| formula | space group | case | functional | result |
|---|---|---|---|---|
| Mn3Fe2Ge3 | Fmmm | - | rVV10 | computed Eg 0.0 eV |
| BaLaNO | R3m, no. 160 | (11-20)-oriented surface, film 11.3 angstroms in thickness | r²SCAN+rVV10 | computed Eg (direct) 1.167 eV |